DFT results

| compound | symmetry | case | functional | remark | result |
|---|---|---|---|---|---|
| (100) Cs2SnTe4Zn surface | No. 121 | 18.0 Å thick layer | HSE | - | surface energy σ 0.15 J/m² |
| PtGaS | P21 | (001) surface, 8.4 Å film | DFT-LDA | doubtful: it includes the strain energy of another functional's geometry | surface energy σ 0.84 J/m² |
| MnSe8Ti4 | No. 119 | neutral V(Se) (4-fold site), vs. pure elements, 26 atoms/cell | PET-OMat-S (machine-learned potential) | - | defect formation energy 1.90 eV |
| CsSrTeF | P4/nmm | - | HSE | - | hole effective mass (harmonic mean over directions) 1.053 m₀ |
| AgCu3Hg3Pt | No. 47 | - | r²SCAN | - | heat of formation 0.11 eV per atom |
| RbLiTeCl6 | P312 | neutral Rb interstitial, 27-atom cell, from the pure elements | r²SCAN | - | defect formation energy -1.51 eV |
| Po3TeY4 | No. 221 | - | r²SCAN | - | DOS near EF (about ±0.4 eV) 0.600 states/eV per atom |
| Ac2ClNO | No. 156 | I(Cl), 1 of 9 replaced | r2SCAN+rVV10+SOC | doubtful: it includes the strain energy of another functional's geometry | substitutional energy 1.43 eV |
| ordered TaW1.5Mo1.5 | No. 25 | - | WC | - | DOS near EF (about ±0.4 eV) 0.474 states/eV per atom |
| As2Ba2Mn2O | No. 12 | F(O), 1 of 4 replaced | r²SCAN | doubtful | net spin magnetic moment per cell 0.001 μ_B; maximum site-projected spin moment 3.998 μ_B |
| (10-10) Pd2SbZr surface | No. 194 | 3.8 Å thick layer | HSE | - | work function 3.85 eV |
| AgAl | P4/mmm | (100) surface, 12.8 Å film | HISS | doubtful: it includes the strain energy of another functional's geometry | surface energy σ 0.89 J/m² |
| Cl2PRh | No. 156 | freestanding sheet, 1L | HISS | doubtful | ionization potential 8.31 eV |
| (10-10) Br3CsIn surface | No. 148 | 9.4 Å thick layer | GGA-PBEsol | - | electron affinity (EA) 4.22 eV |
| ordered AlAs0.5Sb0.5 | No. 122 | Pb(Al), 1 of 20 replaced | SevenNet-0 (machine-learned potential) | - | substitutional energy 1.04 eV |
| MgPdAuZn | - | (110) film, about 13 Å thick, with Ag for the outermost Au | r²SCAN | - | work function 4.31 eV |
| (100) GaIn2Te3 surface | No. 12 | 6.4 Å thick layer | GGA-PBEsol | - | DOS near EF (about ±0.2 eV) 0.483 states/eV per atom |
| (10-11) Al6AuGe4La2 surface | No. 166 | 3.7 Å thick layer | GGA-PBEsol | - | DOS near EF (about ±0.2 eV) 0.509 states/eV per atom |
| FeSi2Zr6 | No. 157 | neutral Fe(Si), supercell of 27 atoms | optPBE-vdW | - | DOS near EF (about ±0.4 eV) 1.066 states/eV per atom |
| (010) CrV surface | No. 65 | 8.3 Å thick layer | r²SCAN | - | average nearest-neighbour interatomic distance 2.446 Å; film thickness t from the outermost nuclear positions 6.303 Å; smallest interatomic separation 2.424 Å |
| MgSc2B6 | P6/mmm | (10-10) surface, 4.7 Å film | r²SCAN | - | surface energy σ 3.11 J/m² |
| ordered VW0.5Mo0.5Si4 | No. 10 | - | AM05 | - | DOS near EF (about ±0.4 eV) 0.323 states/eV per atom |
| HgZn2S2Se | P3m1 | (11-20) surface, 9.9 Å film | HSE | - | theoretical band-gap energy 2.28 eV |
| (100) Ge2Rh5Si surface | No. 55 | 13.4 Å thick layer | HSE | - | theoretical band-gap energy 0.00 eV |
| Ba2Mg6Ga3 | P31m | neutral Mg-on-Ba antisite, 33-atom cell | GGA-PBEsol | doubtful: the cell's symmetry or starting geometry may have kept it from a lower structure | mean outward NN displacement Δr around the defect -0.046 Å; maximum change in position of a host atom 0.161 Å |
| B4Gd | No. 127 | Zr(Gd), 1 of 8 replaced | MS-PBEl | - | DOS near EF (about ±0.4 eV) 0.129 states/eV per atom; DOS spin polarization near EF -17.83 %; net spin magnetic moment per cell 48.73 μ_B; maximum site-projected spin moment 6.821 μ_B |
| (101) AgIn4Zr5 surface | No. 123 | 9.2 Å thick layer | r2SCAN+rVV10 | - | DOS near EF (about ±0.2 eV) 0.845 states/eV per atom |
| K6MnTe4 | P63mc | - | PBE0 | - | theoretical width of the largest electronic gap close to EF 3.018 eV; theoretical energy gap between occupied and unoccupied states 3.018 eV; maximum site-projected spin moment 4.612 μ_B |
| δ′-NNb | - | Cd(Nb), 1 of 18 replaced | rev-vdW-DF2 | doubtful: it includes the strain energy of another functional's geometry | substitutional energy 4.92 eV |
| CrMnRh6 | No. 123 | W(Cr), 1 of 4 replaced | GAM | - | DOS near EF (about ±0.4 eV) 1.093 states/eV per atom; DOS spin polarization near EF 26.69 %; net spin magnetic moment per cell 16.7 μ_B; maximum site-projected spin moment 3.614 μ_B |
| Au2Pt3 | No. 164 | neutral C(i), supercell of 35 atoms | OFR2 | - | DOS near EF (about ±0.4 eV) 0.775 states/eV per atom |
| Mo4Nb5 | No. 164 | - | DFT-LDA | - | theoretical band-gap energy 0.00 eV |